Si(100)-(2×1) with two H atoms per dimer, one at each end, C atom (in CH3O2; bonded to 2 H and 2 O) of reacted HCOOH (turned into CH3O2 (with H from the slab, on Si)), adsorption density 0.85 nm⁻² by r2SCAN on r2SCAN+rVV10 geometries (remark: other products may be lower) => ground-state q_Bader(C) 1.08 e, atoms-in-molecules (AIM) charge on C with the core vacancy present and its charge counted -0.06 e, screening electrons gained by the adsorbate with the core hole (Bader count, which overstates charge transfer) 0.19
oxidation of the silicon–hydrogen bond of SiHF2-H with H2O2 in aqueous medium, microsolvated by 3 additional H2O, c(etchant) = 1 mol/L, oxidation in multiple steps by r2SCAN-D4/SMD//B3LYP-D4 (remark: this method missed its lab check; the change with temperature is unreliable) => log10 of the reaction rate per bond in 1/s from the Eyring equation at 80 °C with 1 M etchant 6.2
oxidation of the Si–Ge bond in the SiGe cluster model Si(GeH3)(OH)2-GeH3 by ClO⁻ in water, microsolvated by 3 additional H2O, c(etchant) = 1 mol/L, oxidation in multiple steps by ωB97M-V/SMD//B3LYP-D4 (remark: this method missed its lab check; the vibrations don't confirm a saddle) => electronic energy of TS1 (Si–O bond formation) relative to the isolated reactants -35.4 kJ mol⁻¹
interstitial Co atom in organosilicate glass (SiCOH) with a single methyl group per Si, total charge +1, sample mean over the set of cells by HSE06 on r2SCAN geometries (remark: not checked against measurements; the glass is a bond-switching model; a saddle is unconfirmed) => barrier for 10 Å migration out of its deepest site 0.91 eV